Simulation summary

Crystal	Symmetry	Case	Method	Remark	net spin magnetization integrated over the cell [Bohr magnetons]	Maximum local spin moment [Bohr magnetons]
CrGaO3	R32	neutral Ga on the Cr site, 40-atom cell	GGA-PBE	-	3	2.631
willemite-II Si3N4	-	Ga-on-Si substitution, 1 in 12	GGA-PBEsol	doubtful	0.004	0.000
GeSi3O8	C2	neutral Si vacancy defect (site 2 of 2), 24-atom cell	GGA-PBEsol	-	4	0.768
SiO2	P21	neutral Si vacancy defect (site 1 of 2), 36-atom cell	optB88-vdW	-	3.999	0.765